First-principles data

r²SCAN molecular dynamics run on reconstructed m-HfO2(001), clean until 0.9 O per nm² were replaced by S, recoil ejection of Hf from the surface, kick along the outward normal to the Hf atom, which has 5 Hf-O and 1 Hf-S bonds to the surface and lies 0.88 Å below the highest atom, 1.06 nm² cell at 0 K, one trajectory after a recoil of 15.38 eV, the departing fragment being the kicked atoms with any ligands that hung on them, less any that have broken away (remark: may be off, as the trajectory didn't conserve energy well) finished: vertical rise of the escaping fragment at 14.25 fs = 0.57 Å, vertical rise of the escaping fragment at 26.31 fs = 1.02 Å, vertical rise of the escaping fragment at 42.06 fs = 1.55 Å, vertical rise of the escaping fragment at 59.28 fs = 2.09 Å, vertical rise of the escaping fragment at 74.28 fs = 2.50 Å, vertical rise of the escaping fragment at 100.18 fs = 3.05 Å
r²SCAN molecular dynamics run on Si(111), with one H on each top Si atom, then modified (added HF: 1.7 per nm²), recoil ejection of Si from the surface, kick along the outward normal to the Si atom and not to its ligands, which has 1 Si-Si, 2 Si-F and 1 Si-H bonds to the surface or its ligands and lies 0.65 Å below the highest atom, 1.15 nm² cell at 0 K, one trajectory after a recoil of 5.19 eV, the departing fragment being the kicked atoms with any ligands that hung on them, less any that have broken away (remark: may be off, as the trajectory didn't conserve energy well) finished: vertical rise of the escaping fragment at 21.96 fs = 0.50 Å, vertical rise of the escaping fragment at 49.67 fs = 1.01 Å, vertical rise of the escaping fragment at 81.43 fs = 1.51 Å, vertical rise of the escaping fragment at 118 fs = 2.00 Å